SevenNet-l3i5 (machine-learned potential) gives NaRbK$_2$OI$_2$ (I4mm) a modulus of rigidity (Hill average) of 3.58 GPa, a modulus of elasticity (Hill average) of 9.90 GPa, a single-crystal elastic constant C11 of 24.95 GPa, a single-crystal elastic constant C12 of 6.45 GPa, a single-crystal elastic constant C13 of 8.86 GPa and a single-crystal elastic constant C33 of 26.09 GPa.

MACE-MPA-0 (machine-learned potential) predicts that Ca$_2$CuO$_4$ (I4/mmm) has a modulus of rigidity (Hill average) of 58.08 GPa, a modulus of elasticity (Hill average) of 149.7 GPa, a single-crystal elastic constant C11 of 196.6 GPa, a single-crystal elastic constant C12 of 58.44 GPa, a single-crystal elastic constant C13 of 81.21 GPa and a single-crystal elastic constant C33 of 239.3 GPa.

MACE-MPA-0 (machine-learned potential) gives HfMo$_3$C$_2$N$_2$ (P$\bar{3}$m1) a modulus of rigidity (Hill average) of 98.88 GPa, a modulus of elasticity (Hill average) of 268.4 GPa, a single-crystal elastic constant C11 of 459.4 GPa, a single-crystal elastic constant C12 of 205.4 GPa, a single-crystal elastic constant C13 of 237.2 GPa and a single-crystal elastic constant C33 of 571.2 GPa.

SevenNet-l3i5 (machine-learned potential) predicts that NbZrTi$_2$N$_4$ (Pmm2) has a modulus of rigidity (Hill average) of 129.6 GPa, a modulus of elasticity (Hill average) of 339.9 GPa, a Poisson's ratio (Voigt–Reuss–Hill average) of 0.312, a polycrystalline longitudinal sound velocity of 8.464 km/s, an aggregate shear-wave velocity V$_S$ of 4.426 km/s and an elastic Debye temperature θ$_D$ of 672.3 K.